First-principles data

The reaction WF6 → WF5* + F* at a full inhibitor layer of acetylacetone (enol) (bound by Hacac + NH2* → C5H7O2* + NH3; 3.4 per nm²), less one molecule per cell, on a-Si3N4 with 4.3 NH2/nm² and 4.3 NH/nm² (in-plane cell area 1.16 nm²) was studied in HSE06-D3(BJ)//r2SCAN+rVV10 (remark: not checked against measurements; a product has no bond to the surface, and might desorb; a surface atom is drawn up, over an unknown barrier; its edge-sharing tetrahedra may be unusually reactive; one patch of a glass that a learned potential made; the slab has a lower form), where its reaction energy with the products still adsorbed, referenced to the separated reactants equals -1.17 eV.
The Fe_{Ga} defect in α-GaN (charge state +1, 4 unpaired electrons, free-carrier scattering neglected, defect concentration 1 × 10²⁰ cm⁻³) was studied in r2SCAN + T-matrix and Boltzmann transport (remark: this method missed its lab check on dopants that give free carriers; leaves out scattering by the defect's spin or reorientation; sensitive to a small gap between the defect's levels), where its mean inverse phonon lifetime at 1 THz from the defect mass difference alone equals 0.0018 ns⁻¹, its mean inverse phonon lifetime at 1.5 THz from the defect mass difference alone equals 0.0092 ns⁻¹, its mean inverse phonon lifetime at 2 THz from the defect mass difference alone equals 0.030 ns⁻¹, its mean inverse phonon lifetime at 3 THz from the defect mass difference alone equals 0.18 ns⁻¹, its mean inverse phonon lifetime at 4 THz from the defect mass difference alone equals 0.87 ns⁻¹ and its mean inverse phonon lifetime at 6 THz from the defect mass difference alone equals 6.2 ns⁻¹.
a Pca2_1 HfO2 (101) slab in vacuum (8 cation layers) ([001] polar axis, oxygen replaced with nitrogen on the positive face and with fluorine on the negative, 1 per face per 36 Å² cell) was studied in r2SCAN+rVV10 (remark: not checked against measurements), where its mean bond length of F bound to 1 cation (at the polarization's negative face) equals 1.91 Å, its mean Bader charge of F bound to 1 cation (at the polarization's negative face) equals -0.70 e, its avg. O bond length (O CN = 3, negative polar face) equals 2.11 Å and its mean Bader charge on O atoms coordinated to 3 cations on the negatively poled surface equals -1.31 e.
Within transition-state theory with Eckart tunneling on r2SCAN-D4//ωB97X-D3(BJ), the gas-phase abstraction Ir(EtCp)(cod) + H → Ir(cyclo[CH2CH2CHCHCH2CHCHCH])(EtCp) + H2 (cod: 1,5-cyclooctadiene) (remark: not checked against measurements) is found to have a decadic logarithm of the reaction rate constant in cm³ per molecule per second at 100 °C in the high-pressure limit of -9.1, a decadic logarithm of the reaction rate constant in cm³ per molecule per second at 200 °C in the high-pressure limit of -9.4, a decadic logarithm of the reaction rate constant in cm³ per molecule per second at 300 °C in the high-pressure limit of -9.5 and a decadic logarithm of the reaction rate constant in cm³ per molecule per second at 400 °C in the high-pressure limit of -9.6.
the N_O defect in amorphous Ga2O3 (in place of an O atom that had three Ga neighbors at 1.83, 1.91 and 1.92 Å, Fermi level at the bottom of the conduction band, with 1/2 N2 and 1/2 O2 as references) was studied in DFT-HSE06 (remark: a learned potential made the glass; not checked against measurements, and a related check on crystals missed; a single hole may be bound too weakly; one site in one model), where its formation energy at charge 0 equals 4.45 eV.
polar o-ZrO2 with 6.25% of the cations replaced by Sc and 1.56% of the O sites left vacant as compensation ((111) film, -1% biaxial strain, one Zr30Sc2O63 SQS) was studied in DFT (LDA) (remark: not checked against measurements), where its mean static k value at fixed strain equals 23.9, its ε_⊥ (static, normal to the film plane, fixed strain) equals 24.0, its mean optical dielectric constant equals 5.44, its long-axis (a) static dielectric constant, strain-clamped equals 20.4, its κ along b (static, fixed strain) equals 25.1 and its ε_c at fixed strain (static, polar axis) equals 26.0.
A Ga atom (bonded to 6 O; 3.77 Å from the defect) at interstitial H (charge -1; as a hydroxyl; nearest metals Ga at 2.3 Å, In at 2.6 Å, Ga at 2.7 Å, In at 3.0 Å and Ga at 3.5 Å) in amorphous indium-gallium oxide (2:1 In:Ga) was studied in LAK on r2SCAN geometries (remark: such values missed their lab check; a learned potential made the glass; it may ionize in a larger cell; metals trap two of the electrons, and in HSE06 such forms are almost never as stable as charge +1; includes a lasting rearrangement of the glass), where its nuclear quadrupole coupling constant C_Q of ⁷¹Ga equals 9.3 MHz.
A C atom (in a molecule with no bond to the surface; bonded to 2 H and 2 C) of intact adsorbed Si(nPr)Cl3 on amorphous SiO2 surface at a coverage of 4.1 OH per nm² (at a coverage of 0.69/nm²) was studied in PBEsol ΔSCF on r2SCAN+rVV10 geometries (remark: not checked against measurements; one small patch, and a learned potential made the glass; the surface is metastable, as it has a lower form), where its core-level C 1s binding-energy shift (relative to C bonded to 2 H and 2 C in gaseous Si(nPr)Cl3) equals -0.89 eV.
Interstitial W in diamond cubic Si (Fd-3m) (in the lowest form on its migration path) was studied in DFT-r2SCAN (remark: this method missed its lab check), where its elastic dipole P at charge 0, with P_ij = P δ_ij (positive for expansion of the host) equals 1.4 eV.
the gas-phase dissociative ionization e⁻ + BOCl2 → BOCl + Cl⁺ + 2 e⁻ was studied in PBE0-D3(BJ)//ωB97X-D3(BJ) (remark: not checked against measurements), where its thermochemical threshold E_th(0 K) equals 14.27 eV.
gaseous RuOF4⁺ (doublet, cation of: tetrafluorooxoruthenium) was studied in ωB97X-D3(BJ), where its ZPVE equals 0.387 eV, its harmonic wavenumber of the lowest-frequency vibration equals 101 1/cm and its largest harmonic wavenumber equals 1201 1/cm.
Within rev-vdW-DF2 on r2SCAN+rVV10 geometries, one Ar atom in a-AlN (bottleneck site of one supercell, within a ring formed by 5 Al and 5 N atoms, centred 1.34 Å from the closest atom of the undistorted network, shortest contact Ar···Al = 2.21 Å) (remark: not checked against measurements; a learned potential made the glass; bonds of the glass change; a lower path may be missing) is found to have a permeation barrier (highest point on the lowest-barrier path through the glass, relative to the free gas) of 7.56 eV and a migration energy E_m (deepest site to the peak of the lowest-barrier path across the glass) of 5.40 eV.
the reaction cyclo[CH(SiCl3)CHCHCHCH]* → cyclo[CH(SiCl2)CHCHCHCH]* + Cl* on Ni/Si-terminated NiSi(010) (axes b < a < c) was studied in optB88-vdW//rev-vdW-DF2 (remark: not checked against measurements), where its reaction energy with each species adsorbed separately equals -0.92 eV.
Within DFT-r2SCAN, CoSi2 (Fm-3m) (fluorite phase, relaxed tensile test along [111], constant confining pressure of 8 GPa, σ and ε referenced to the hydrostatically compressed crystal) (remark: the structure may change to another form before the highest stress) is found to have a volume change at 10% tensile strain of 3.2 %, a volume change at 12.5% tensile strain of 4.3 %, a volume change at 15% tensile strain of 5.6 %, a volume change at 17.5% tensile strain of 6.9 %, a volume change at 20% tensile strain of 8.2 % and a volume change at 22.5% tensile strain of 9.5 %.
C2H6 on the Si-terminated (110) surface of Mo5Si3 was studied in RPBE//rev-vdW-DF2 (remark: the same calculation in rev-vdW-DF2 missed its lab check), where its adsorption energy (negative values indicate binding) equals 0.12 eV and its reaction energy of formation from gaseous CH4 and gaseous H2 equals 0.94 eV.
Within RPBE, interstitial H at the metastable form of the coincidence interface of Si-terminated NiSi2(111) with N-terminated TiN(111) (one solute atom per 0.88 nm², with TiN strained -2.8% and -2.8% to fit a 7:12 surface-cell match at 10.9° rotation) (remark: the same calculation in r2SCAN missed its lab check; an idealized interface, with no sites tried inside the TiN; the clean interface may be only metastable; the conductor would break within itself first; the fracture surfaces are metastable) is found to have a Rice-Wang change in work of separation per solute atom, solute on the TiN fracture surface (negative if embrittling) of -1.31 eV.
the aqueous-phase reaction of F⁻ with the aluminum silicate model cluster Si(OH)3–OAl(OH)2(H2O) that breaks the Si–O bond (explicit solvation by 3 further H2O, 1 mol dm⁻³ etchant, associative mechanism as an alternative to the lowest route found) was studied in ωB97M-V/SMD//B3LYP-D4 (remark: this method missed its lab check; the metal has fewer neighbors than in many solids, so may react far more easily than its film; the metal may hold too few waters; forms with a further bridge, which can be much lower, were left out), where its free energy of activation ΔG_act (25 °C, max. rise from reactants or any prior minimum) equals 70.5 kJ mol⁻¹.
Within HSE06 on r2SCAN+rVV10 geometries, polar o-ZrO2 with 3.12% of the cations replaced by Ba and 1.56% of the O sites left vacant as compensation (in-plane cell vectors of the polar phase's (001) plane scaled by +2% biaxial strain, own orientation of lowest energy, one special quasi-random Zr31BaO63 cell) (remark: not checked against measurements) is found to have a ΔE vs. polar Pca21 film of -15.1 meV per formula unit.
Sm-type Li was studied in r2SCAN + Boltzmann transport with electron-phonon scattering (remark: this method missed its lab check on Hall coefficients for a constant mean free path), where its ordinary low-field Hall coefficient R_H for B ∥ a at 295 K (negative for electrons) equals -1.34 ×10⁻¹⁰ m³/C, its ordinary weak-field Hall coefficient at 295 K with the field along the c axis (negative for electron-like carriers) equals -1.17 ×10⁻¹⁰ m³/C, its orientationally averaged weak-field ordinary Hall coefficient at 295 K equals -1.28 ×10⁻¹⁰ m³/C and its 295 K Hall mobility calculated from directional means (phonon scattering only) equals 14 cm²/(V s).
Within LAK, B2 AuZn (Pm-3m) (r2SCAN structure) (remark: the lattice has imaginary phonons at 295 K in one or more functionals) is found to have a v_F (Fermi-surface average) of 16.0 ×10⁵ m/s.
Within r2SCAN+rVV10//rev-vdW-DF2, the dissociation of adsorbed OH into H and O adatoms on Si-terminated PtSi(011) (lattice constants b < a < c) (remark: not checked against measurements; the surface itself rearranges) is found to have a reaction energy with each species adsorbed separately of 0.37 eV.
A surface O atom (bonded to 3 Ru, and to Hf of the adsorbate; 0.2 Å above the adsorbate-free surface's top heavy atom) beside reacted HfCp2Me2 (split into C11H13Hf (on O) and CH3 (on Ru)) on Ru(0001)-(2×2) with 0.25 ML of O in hcp sites (at a coverage of 0.99/nm²) was studied in RPBE ΔSCF on r2SCAN+rVV10 geometries (remark: its lab check passed, but had no case like this; other products may be lower), where its O 1s binding energy (referenced to the Fermi level, calibrated to one measured line) equals 530.67 eV.
the reaction Al(Me-amd)(C2H5)* → Al(Me-amd)* + C2H5* on Al/Ni-terminated NiAl(110) (Me-amd: N,N'-dimethylacetamidinate) was studied in rev-vdW-DF2, where its d(Al–C) at the transition state for the bond being cleaved equals 2.70 Å, its magnitude of the imaginary frequency at the transition state in the rigid-slab approximation equals 108 1/cm, its net charge on the adsorbate at the saddle point (Bader partitioning) equals 0.38 e and its E_ZPE(TS) − E_ZPE(IS) equals -0.03 eV.
the gas-phase ion-pair formation e⁻ + ZnEt(NiPr2) → ZnEt⁻ + NiPr2⁺ (rearranged) + e⁻ was studied in PBE0-D3(BJ)//ωB97X-D3(BJ) (remark: not checked against measurements), where its thermochemical threshold E_th(0 K) equals 7.36 eV.
Within rev-vdW-DF2, Pt(MeCp)Me3 adsorbed on bare TiN(100) (molecular adsorption, coverage 0.86 nm⁻²) (remark: the same calculation in r2SCAN+rVV10 missed its lab check; partly dissociated, with a bond stretched by over 18%) is found to have an E_ads (negative for stable adsorption) of -1.66 eV.
Within DFT-r2SCAN, an Nb atom inserted into amorphous Ta36Si14N50 (relaxed from the largest voids, site-averaged) (remark: this method missed its lab check; a learned potential made the glass; the glass settled further at some sites; some hops end in hardly any well; single hops understate the barrier to diffusion) is found to have a lowest single-hop migration barrier of 1.63 eV and a solution energy at the transition state of the lowest-barrier hop (bulk Nb reference) of 1.42 eV.
the Cl-loss channel forming IrHCl2⁻ in DEA to gaseous IrHCl3 was studied in B2GP-PLYP-D3(BJ)//ωB97X-D3(BJ) (remark: not checked against measurements), where its thermochemical threshold E_th(0 K) equals -0.50 eV.
Within RPBE//rev-vdW-DF2, Al(CH3)3I* on Al-terminated θ-CuAl2(001) (remark: the same calculation in rev-vdW-DF2 missed its lab check; some starts fell apart, so it may be short-lived) is found to have a formation energy ΔE_f with respect to solid aluminum and gaseous CH4, HI and H2 of 0.61 eV.
the gas-phase dissociation TaCl4(StBu)⁻ → TaCl3(StBu) + Cl⁻ was studied in ωB97M-V//ωB97X-D3(BJ) (remark: not checked against measurements), where its dissociation energy at 0 K equals 2.47 eV.
Within PBEsol on rescaled r2SCAN geometries (VASP), one B atom replacing one C atom at the (3,1)-type single Shockley SF on (0001) in SiC (P63mc) (4H polytype, Zhdanov notation read towards the Si face, charge state -1) (remark: not checked against measurements; uncertain by about 0.005 eV from the potential step across the fault) is found to have an energy change on moving the guest from a bulk cubic site on its lower-energy side of the polar fault to the site nearest the fault plane (negative if bound) of -0.049 eV.
the reaction C2H5I(g) + e⁻ → CH3CHI⁺(g) + H⁻(g) + e⁻ (parent molecule: iodoethane) was studied in CCSD(T)//ωB97X-D3(BJ) (remark: not checked against measurements), where its thermochemical threshold E_th(0 K) equals 11.08 eV.
Within PBEsol on HSE06 geometries, the model's 3 C atoms bonded to three Si and one C in the 4H-SiC in a stack of 4H-SiC/SiO2 heterostructure formed on the polar faces (model no. 4) (remark: atoms' shifts narrowly missed their lab check; one small model of the interface) is found to have a mean initial-state C 1s binding-energy shift (relative to the mean line inside the 4H-SiC) of 0.55 eV, a lowest initial-state C 1s binding-energy shift (relative to the mean line inside the 4H-SiC) of 0.47 eV and a highest initial-state C 1s binding-energy shift (relative to the mean line inside the 4H-SiC) of 0.60 eV.